Formula; Symmetry; Case; Functional; Remark; Surface energy [J/m2]
Sr4As2O; I4/mmm; (103) surface; r²SCAN+rVV10; -; 0.9
sulvanite (Cu3VS4); -; (111) surface plane; r²SCAN; may be polar; 0.7
(01-11) Pt7IrO15F surface; P3_1, no. 144; -; r²SCAN; may be polar; 1.7
Sr16Sn7WO32; P2/m; (010) surface; r²SCAN; -; 0.9
Y2Cu8InSn intermetallic; P-4m2, no. 115; (100) surface plane; r²SCAN; -; 1.2
(10-1) La23RuO26(O2)11 surface; Pm, no. 6; -; r²SCAN; may be polar; 0.8
KY2SbTe2; P-3m1; (01-11) surface; r²SCAN+rVV10; -; 0.6
LiMg2RhF8; P-421m; (112) surface; r²SCAN; may be polar; 0.9
NaAlSi (sodium aluminum silicide); P6_3/mmc, no. 194; (0001) surface plane, another cut; r²SCAN; may be polar; 0.7
(001) CdSe3I2 surface; P-1, no. 2; -; r²SCAN; -; 0.0
V3Mn5Si16 (vanadium manganese silicide); C2/m, no. 12; (33-2) surface plane; r²SCAN; -; 1.9
V3Ag; P4/nmm; (001) surface; r²SCAN; -; 1.1
CsNdTe2 (cesium neodymium telluride); R-3m, no. 166; (10-17) surface plane; r²SCAN; -; 0.3
Ti2FeCo3GaGe; Cmme; (311) surface; r²SCAN; -; 2.5
NiZn4; Im-3m; (110) surface, no spin; r²SCAN; -; 1.2
Ca12RhCu11As12 (calcium rhodium copper arsenide); P-62m, no. 189; (10-13) surface plane; r²SCAN; -; 1.0
BaIrSb2; Cmcm; (131) surface; r²SCAN; -; 0.7
LuNi4Sn intermetallic; F-43m, no. 216; (311) surface plane, no spin; r²SCAN; -; 1.8
(100) Heusler Fe2TiSn surface; -; -; r²SCAN+rVV10; -; 1.9
(101) Sr7Ge2Te3 surface; C2/m, no. 12; -; r²SCAN+rVV10; -; 0.5
Ca4Fe14O25; R32; (01-15) surface; r²SCAN+U; may be polar; 1.4
(013) CuAsS2 surface; Pnma, no. 62; -; r²SCAN+rVV10; -; 0.4
(310) antiperovskite copper palladium nitride surface; -; -; r²SCAN; -; 1.6
Rb3BiO3 (rubidium bismuth oxide); P2_13, no. 198; (100) surface plane; r²SCAN; -; 0.3
(100) Ca2PbBiMn5AlO16 surface; Pm, no. 6; -; r²SCAN+U+rVV10; -; 0.3
(SF6)(F2); P-1, no. 2; (11-1) surface plane; r²SCAN+rVV10; -; 0.1
CaMgHf2O6; P42/nmc; (100) surface; r²SCAN; -; 1.4
(10-1) Sb4As2Se3 surface; C2/m, no. 12; -; r²SCAN+rVV10; -; 0.2
(01-12) TlLa7GaAl7O24 surface; R3, no. 146; -; r²SCAN; -; 1.4
Ba4Pt6O19; I23; (110) surface; r²SCAN; -; 1.3
(11-20) Al13AsP10Se3 surface; P3, no. 143; -; r²SCAN+rVV10; -; 1.0
YSc3C3 (yttrium scandium carbide); R3c, no. 161; (10-10) surface plane; r²SCAN; may be polar; 1.7